Simulation summary

1. Sc11Ag4In9 (Cmmm): DFT-r2SCAN mean atomic volume 21.6 Å3/atom